formula; case; theory; remark; oxygen-17 quadrupolar coupling C_Q [MHz]
a-InGaZnO4; O atom (bonded to 1 In, 1 Ga and 2 Zn at 1.97 to 2.16 Å), melt-quench model no. 7, without defects; r2SCAN with semicore states; "such values missed their lab check; a learned potential made the glass"; -1.92